{"formula": "the first intermediate in the aqueous cleavage of the Si-N bond of Si(NH2)2(OH)-N(SiH3)2 (a cluster model of silicon nitride) by HF with H3PO4", "case": "3 further explicit waters, etchant at 1 mol/L, its parts already together, associative path; at this point: adduct", "xc": "ωB97M-V/SMD//B3LYP-D4", "Si-N Wiberg bond order (bond to the leaving group)": 0.66, "intrinsic atomic orbital charge on the central Si [e]": 1.75, "intrinsic atomic orbital charge on the leaving N [e]": -1.34}
{"formula": "O-modified Al(110) (2.2 O nm⁻² added to the bare surface)", "case": "recoil ejection of O from the surface, kick along the outward normal to the O atom, which has 3 O-Al bonds to the surface and is outermost, 0.90 nm² cell at 0 K, one trajectory after a recoil of 9.691 eV", "xc": "r2SCAN molecular dynamics", "force pulling the O back (at 5.07 fs) [eV/Å]": 3.68, "force pulling the O back (at 10.69 fs) [eV/Å]": 4.68, "force pulling the O back (at 16.22 fs) [eV/Å]": 4.29, "force pulling the O back (at 24.2 fs) [eV/Å]": 1.80, "force pulling the O back (at 33.48 fs) [eV/Å]": 1.38, "force pulling the O back (at 44.23 fs) [eV/Å]": 0.81}
{"formula": "a-In-Zn-O (cation ratio In:Zn = 5:1)", "case": "O atom (of a hydroxyl; neighbours In at 2.26 Å (which has 6 O), In at 2.38 Å (6 O), In at 2.46 Å (6 O); H at 0.970 Å; 0.97 Å from the defect) at interstitial H (charge -1; as a hydroxyl; nearest metals In at 2.5 Å, In at 2.5 Å, In at 2.6 Å, In at 2.9 Å and In at 2.9 Å)", "xc": "LAK ΔSCF on r2SCAN geometries", "remark": "a learned potential made the glass; the structure isn't a minimum in HSE06; it may ionize in a larger cell; metals trap two of the electrons, and in HSE06 such forms are almost never as stable as charge +1; includes a lasting rearrangement of the glass; without the cell's charged background, about 0.2 eV higher per unit of positive charge", "core-level O 1s binding-energy shift (relative to its element's mean in the defect-free film) [eV]": 1.46}
{"formula": "V_Si + H near the interface of an amorphous SiO2 film on amorphous InGaZnO4", "case": "1.8 Å into the amorphous SiO2 from interface 1", "xc": "TASK", "remark": "one site in one model; one charge is only metastable; the passivant doesn't stay bonded at the defect; includes a wider rearrangement of the stack; its depth differs with its charge; the same calculation in HSE06 missed its lab check", "transition level above valence band of amorphous InGaZnO4 (+3/+1) [eV]": -1.06}
{"formula": "cubic diamond (carbon)", "case": "Mg_C–N_C, charge 0, spin 1/2, about Cs symmetry, nucleus: N with 3 C at 1.48 Å and 1 Mg at 1.80 Å, part of the defect, 3.04 Å from the atom with the most spin", "xc": "r2SCAN on HSE06 geometries", "quadrupole coupling eQVzz/h of ¹⁴N [MHz]": -7.22, "net spin on the atom (in its Voronoi cell) [electrons]": 0.000}
{"formula": "Co(CO)3(NO) on Co/Si-terminated CoSi(100) in the presence of preadsorbed CO (3.4 × 10¹⁴ cm⁻²)", "case": "1.17 nm² cell", "xc": "RPBE//rev-vdW-DF2", "remark": "the same calculation in rev-vdW-DF2 missed its lab check on clean surfaces; an adsorbed state may be short-lived; it may split as it lands", "adsorption energy (negative if bound) [eV]": -0.19}
{"formula": "near-interface Al-O bond (regular, non-defective) in the Al2O3/Ge(001) stack", "case": "0.9 Å into the amorphous Al2O3 from interface 1, the upper (001) face of Ge against Al2O3, total charge 0, reaction: Al-O + H2O → Al-OH + H-O", "xc": "RPBE", "remark": "one path at one site in one model; an end point may not be fully relaxed; the path dips below its start; not checked against measurements", "energy of the initial state relative to the neutral site alone and H2O in the gas [eV]": 0.34}
{"formula": "MoSi2", "sg": "I4/mmm", "case": "Ir migration by the vacancy mechanism, starting from Ir on Si's site and a vacancy of Si, whose lowest pair has Ir moved to Mo's site, rich limits set by the pure elements or spontaneous vacancies, ignoring other compounds", "xc": "r2SCAN meta-GGA", "remark": "this method missed its lab check; may not be converged with the cell's size; an upper bound; diffusion in real samples may be far faster", "activation energy of diffusion with equilibrium vacancies (Mo-rich) [eV]": 1.70, "activation energy of diffusion with equilibrium vacancies (Si-rich) [eV]": 2.40}
{"formula": "reaction Rh(CH2CHCH2)(CO)2(g) + 17/6 O3(g) → Rh(s) + 3 CO2(g) + 2 CO(g) + 5/2 H2O(g)", "xc": "RPBE//rev-vdW-DF2", "remark": "this method missed its lab check, putting depositions too far uphill", "electronic reaction energy [eV]": -20.48, "reaction free energy with each gas at 1 bar (200 °C) [eV]": -22.74, "reaction free energy with each gas at 1 bar (300 °C) [eV]": -23.22, "reaction free energy with each gas at 1 bar (400 °C) [eV]": -23.69}
{"formula": "intermediate of the proton-transfer (protolysis) reaction Ta(OH)3Cl2 + H2O → Ta(OH)4Cl + HCl in the gas phase", "case": "singlet, whose only reacting bonds are the old H-O and the new Ta-O, off the path", "xc": "r2SCAN-D4//ωB97X-D3(BJ)", "remark": "not checked against measurements", "enthalpy at 298 K relative to the separated reactants [kJ/mol]": -12.1}
{"formula": "gas-phase abstraction Ir(acac)(CO)2 + F → Ir(CH3C(O)CHC(CH2)O)(CO)2 + HF", "case": "acac: acetylacetonate", "xc": "PBE0-D3(BJ)//ωB97X-D3(BJ)", "remark": "the same calculation in ωB97M-V missed its lab check on transition metals' reaction enthalpies", "reaction enthalpy at 298 K [kJ/mol]": -170.2}
{"formula": "atomic titanium at the coherent boundary between (111)-oriented Cu and two-layer h-BN", "case": "substituting on the most compressed Cu site, one solute atom per 0.66 nm², matched at 1:1 surface cells, rotated by 0°, BN strained by 0.7% and 0.7%", "xc": "r2SCAN+rVV10", "remark": "not checked against measurements; an idealized interface, with no sites tried inside the BN", "segregation energy from a substitutional site in bulk Cu (negative if bound) [eV]": -0.04}
{"formula": "α-alumina", "case": "Ga_Al–Ga_Al, charge +1, spin 1/2, about C1 symmetry, nucleus: O with 4 Al at 1.89 to 2.08 Å, 2.42 Å from the atom with the most spin", "xc": "HSE06 hybrid DFT", "net p spin on the atom (in its PAW sphere) [electrons]": 0.211}
{"formula": "HfO2", "sg": "Pca21", "case": "Sc on Hf's site next to a vacancy of O, charge +2, spin 1/2, on the O site with 3 Hf at a mean 2.10 Å, about C1 symmetry, nucleus: O with 3 Hf at 2.03 to 2.26 Å, 2.54 Å from the atom with the most spin", "xc": "HSE06 hybrid DFT", "remark": "the electron may be partly the host's own; the sign means little, as η is near 1", "quadrupole coupling eQVzz/h of ¹⁷O [MHz]": 2.24, "field-gradient asymmetry η": 0.90}
{"formula": "elementary step H2* + I* ⟶ HI* + H* on I-precovered Mo(321) at 6.3 I per nm²", "case": "1.11 nm² cell", "xc": "RPBE//rev-vdW-DF2", "remark": "an adsorbed state may be short-lived; only an estimate, as no saddle converged", "activation barrier from the separately adsorbed reactants [eV]": 1.70, "reverse activation barrier from the separately adsorbed products [eV]": 0.87}
{"formula": "amorphous mixed oxide of indium, gallium and zinc in the atomic proportions 10:1:1", "case": "O atom (bonded to 4 In; 3.68 Å from the defect) at interstitial H (charge -1; as H on metal; nearest metals In at 1.9 Å, In at 2.2 Å, Ga at 2.9 Å, Zn at 2.9 Å and In at 3.1 Å)", "xc": "r2SCAN meta-GGA", "remark": "not checked against measurements; a learned potential made the glass; usually not the lowest form at this charge; without the cell's charged background, about 0.2 eV higher per unit of positive charge; with the core hole its sign may differ", "initial-state O 1s binding-energy shift (relative to its element's mean in the defect-free film) [eV]": 0.07, "initial-state O 1s binding-energy shift (relative to the same atom without the defect) [eV]": 0.08}
{"formula": "zirconium diboride (ZrB2)", "sg": "P6/mmm, hexagonal", "case": "AlB2-type structure, in tension along [2-1-10], other stresses relaxed", "xc": "r2SCAN meta-GGA", "remark": "past the first instability in r2SCAN", "distance between the B-B neighbours that the load stretches most (at 27.5% tensile strain) [Å]": 2.256, "distance between the B-B neighbours that the load stretches most (at 30% tensile strain) [Å]": 2.291, "distance between the B-B neighbours that the load stretches most (at 32.5% tensile strain) [Å]": 2.326}
{"formula": "Nb_6 on unpassivated Ge(100) p(2×2) (buckled-dimer reconstruction)", "xc": "r2SCAN+rVV10", "remark": "this method missed its lab check; reactions weren't searched for, so a lower one may exist", "energy of a form that breaks surface bonds, relative to the lowest intact form [eV]": -1.55}
{"formula": "gas-phase abstraction Ru(C2H5)Cp(CO)2 + O → Ru(C2H4)Cp(CO)2 + OH", "xc": "ωB97M-V//ωB97X-D3(BJ)", "remark": "this method missed its lab check on activation energies", "activation enthalpy at 298 K (from separated reactants, triplet path) [kJ/mol]": 1.9}
{"formula": "reaction Ir(hfac)(CO)2(g) + 4 H2O(g) → Ir(s) + CF3CHO(g) + 2 CO2(g) + 3 CO(g) + 5/2 H2(g) + 3 HF(g)", "case": "hfac: hexafluoroacetylacetonate", "xc": "r2SCAN+rVV10//rev-vdW-DF2", "remark": "this method missed its lab check, putting depositions too far uphill", "electronic reaction energy [eV]": 3.51, "reaction free energy with each gas at 1 bar (200 °C) [eV]": -1.75, "reaction free energy with each gas at 1 bar (300 °C) [eV]": -2.68, "reaction free energy with each gas at 1 bar (400 °C) [eV]": -3.61}
{"formula": "monoclinic gallium oxide", "case": "F_O–Fe_Ga, in its lowest form at each charge", "xc": "r2SCAN meta-GGA", "remark": "the supercell may bias an open shell's anisotropy; not checked against measurements", "lowest principal value of the elastic dipole (positive if it expands the crystal) (charge +1, Fermi level at the valence band top) [eV]": 1.9, "middle principal value of the elastic dipole (positive if it expands the crystal) (charge +1, Fermi level at the valence band top) [eV]": 3.9, "highest principal value of the elastic dipole (positive if it expands the crystal) (charge +1, Fermi level at the valence band top) [eV]": 4.8}
{"formula": "Hf atom occupying an Ti site in amorphous Ti42Si8N50", "case": "mean over sites", "xc": "RPBE on r2SCAN geometries", "remark": "not checked against measurements; a learned potential made the glass; sites were chosen for an easy hop of the host's atom", "binding energy to a neighbouring Ti vacancy (positive if they attract) [eV]": 0.07, "barrier to hop into a neighbouring Ti vacancy [eV]": 0.85, "activation energy of the vacancy hop relative to Ti's own (barrier difference less binding) [eV]": -0.27}
{"formula": "amorphous In-Zn oxide (In:Zn = 2:1)", "case": "O atom (bonded to 2 In and 2 Zn; 3.06 Å from the defect) at an O vacancy holding one H (charge +1; as H on metal; the missing O was bonded to 3 In; nearest metals In at 2.0 Å, In at 2.3 Å, In at 3.4 Å, In at 3.6 Å and In at 3.8 Å)", "xc": "LAK on r2SCAN geometries", "remark": "such values missed their lab check; a learned potential made the glass", "quadrupole coupling C_Q of ¹⁷O [MHz]": 3.62}
{"formula": "m-zirconia", "case": "La_Zr–Si_Zr, charge 0, spin 1/2, about C1 symmetry, nucleus: Zr with 7 O at 2.03 to 2.24 Å, 2.22 Å from the atom with the most spin", "xc": "HSE06 hybrid DFT", "remark": "a lower, rearranged state exists; the isotropic part is numerically unsure by about 3 MHz; the isotropic part lacks core polarization", "principal ⁹¹Zr hyperfine value (smallest in size) [MHz]": 7.24, "principal ⁹¹Zr hyperfine value (middle in size) [MHz]": 7.53, "principal ⁹¹Zr hyperfine value (largest in size) [MHz]": 8.90}
{"formula": "reaction Ru(Me-amd)2(CO)2* → Ru(Me-amd)2(CO)* + CO* on Ru(10-15) precovered with 5.9 Si per nm²", "case": "1.69 nm² cell, Me-amd: N,N'-dimethylacetamidinate", "xc": "harmonic transition-state theory on r2SCAN+rVV10//rev-vdW-DF2", "remark": "the same calculation in rev-vdW-DF2 missed its lab check on clean surfaces' barriers; an adsorbed state may be short-lived; no saddle, as the path falls straight to the products; may be too fast, as any rise to the separated fragments isn't counted", "log10 of the forward rate constant in s⁻¹ (200 °C)": 12.5, "log10 of the forward rate constant in s⁻¹ (300 °C)": 12.6, "log10 of the forward rate constant in s⁻¹ (400 °C)": 12.6}
{"formula": "α-cristobalite SiO2(101) surface with 4.9 single silanol groups per nm²", "case": "O atom (in C8H24N4O3Ta; bonded to C, O and Ta) of the adsorbed product of the step O-Ta(NMe2)4* + O3 → O-Ta(NMe2)3(NMeCH2-OOOH)* (earlier: Ta(NMe2)5 binds at O-H and loses NMe2 as HNMe2), coverage 0.61 per nm²", "xc": "r2SCAN ΔSCF on r2SCAN+rVV10 geometries", "remark": "its lab check passed, but had no case like this; the product may have lower forms; less sure, as electrons probably drifted into a level that the hole pulls down", "core-level O 1s binding energy (from the vacuum level of the adsorbate-free surface, calibrated to one measured line) [eV]": 538.78, "core-level O 1s binding-energy shift (relative to the substrate's own line) [eV]": 0.80, "final-state (screening) part of the O 1s shift (relative to the substrate's own line) [eV]": -1.12}
{"formula": "cubic indium oxide", "case": "Se_O center, net spin 1 μB at charge +3 and 0 μB at charge +2, in a metastable form at charge +2", "xc": "DD-r2SCAN", "remark": "it has rearranged away from the named sites; one charge is never the lowest (negative U); the host also self-traps holes; such values missed their lab check", "vertical emission energy if radiative (hole capture at charge +2) [eV]": 0.43, "vertical photoionization energy (hole release from charge +3) [eV]": 2.93}
{"formula": "scandium nitride (ScN)", "sg": "Fm-3m, cubic", "case": "in shear on (110) along [1-10], other stresses relaxed", "xc": "r2SCAN meta-GGA", "remark": "not checked against measurements; approximate; only a few wavevectors were tested", "true stress at the first instability (by a soft phonon) [GPa]": 7.81, "engineering shear strain at the first instability [%]": 5.3}
{"formula": "the gas-phase reaction CH3CH2NCH2 → C2H4 + CH2NH", "xc": "ωB97M-V//PBE0-D3(BJ)", "remark": "not checked against measurements", "reaction enthalpy at 298 K [kJ/mol]": 91.3}
{"formula": "HfSiO4", "sg": "I41/amd", "case": "Si on Hf's site, net spin 0 μB at charge 0 and 1 μB at charge -1", "xc": "HISS", "remark": "from an extrapolated curve; such barriers missed their lab check, and real ones can be far lower", "classical capture barrier from the configuration-coordinate curves (electron capture at charge 0) [eV]": 0.00}
{"formula": "(01-12) surface of GaF3 with one extra GaF3 unit", "case": "ligand transfer F* + Si(CH3)4 → CH3* + SiF(CH3)3, which hands CH3 to the added Ga atom (originally bonded to 6 F), 2.01 nm² cell", "xc": "r2SCAN+rVV10", "remark": "the saddle covers only part of the step; the saddle may be that of another motion", "zero-point correction to the activation barrier (from the adsorbed state) [eV]": -0.05, "zero-point correction to the transition-state energy (relative to the separated reactants) [eV]": -0.02}
{"formula": "orthorhombic Hf0.5Zr0.5O2 between W(001) electrodes with 6.0 more O per nm²", "case": "interstitial N (in the electrode's outer plane that the polarization points towards; nearest its centre are N at 0.0 Å, W at 1.9 Å and W at 2.0 Å) in a stack", "xc": "PBEsol on r2SCAN geometries", "remark": "atoms' shifts narrowly missed their lab check; one small model of the interface; the stack has a lower, rebuilt form; atoms move off their sites", "initial-state W 4f binding-energy shift caused by the defect (one atom 1.9 Å from the defect's centre) [eV]": 0.32, "initial-state W 4f binding-energy shift caused by the defect (one atom 2.0 Å from the defect's centre) [eV]": 0.01, "initial-state W 4f binding-energy shift caused by the defect (mean over 2 atoms 2.2 Å from the defect's centre) [eV]": 0.27, "initial-state O 1s binding-energy shift caused by the defect (one atom 2.7 Å from the defect's centre) [eV]": -0.09, "initial-state O 1s binding-energy shift caused by the defect (one atom 3.0 Å from the defect's centre) [eV]": 0.09, "initial-state Zr 3d binding-energy shift caused by the defect (one atom 3.1 Å from the defect's centre) [eV]": -0.03}